Simulation summary

| crystal | space group | case | method | result |
|---|---|---|---|---|
| LuYTe3 | R-3 | - | r2SCAN+rVV10 | heat of formation -1.6 eV atom⁻¹ |
| LuAuO2 | P6_3/mmc | temperature: 300 | Boltzmann equation in PET-MAD (on a structure that the potential relaxed and DFT didn't) | phonon mean free path at 50% cumulative lattice thermal conductivity at 300 K (BTE, machine-learning potential) 84.2 nm |
| RbBaBi | Pnma | - | HSE06 | computed band gap E_g 1.1 eV |
| Ca3PdO4 | Immm | - | r2SCAN+rVV10 | net spin moment 0.0 μ_B/atom |